Computed values

With r²SCAN, we obtain for the (001) face of β-SbO₂ (C2/c, no. 15) (9.1 Å film) a work function of 5.42 eV. Calculations on Si substituting for In (site 2 of 2) in In3GaAs4 (Pmm2) (1 in 12) with optB88-vdW (remark: doubtful: it includes the strain energy of another functional's geometry) yield a substitution energy of 1.06 eV. Calculations on K₂NbCl₂Br₄ (C2/m, no. 12) with r²SCAN yield a volume of 30.3 Å³/atom. Calculations on Ta₅Ni (Cmmm, no. 65) with PET-OMat-S (machine-learned potential) yield a volume of 17.0 Å³/atom.